DFT results

formula & space group & case & theory & result \\
\hline
CaNb2O6 & Pbcn & at 300 K & r²SCAN & cubic forces at classical thermal displacements percent of harmonic 15; four phonon percent of heat carrying phonons scattering 7; tunnelling percent of conductivity 14 \\
PrPtAl & Pnma & - & r²SCAN & rms displacement at 298 K (Pr, a) 0.089 Å; rms displacement at 298 K (Pr, b) 0.089 Å; rms displacement at 298 K (Pr, c) 0.090 Å; rms displacement at 298 K (Pt, a) 0.089 Å; rms displacement at 298 K (Pt, b) 0.083 Å; rms displacement at 298 K (Pt, c) 0.094 Å \\